Formula  Space group  System  Theory  Result  experiment
tetragonal BiMnNa  P4/nmm, #129  -  PBEsol+SOC  largest atomic spin magnetic moment 3.709 μB; maximum on-site orbital magnetic moment (absolute value) 0.112 μB  ordered moment 4.58 μB (PbFCl type, for Mn, extrapolated to 0 K)
Zn6SSe2Te3  Cm  Sb substituting for Se (site 2 of 2), 1 in 4  r2SCAN+D3(BJ)-ATM  calculated E_LUMO − E_HOMO 0.000 eV  -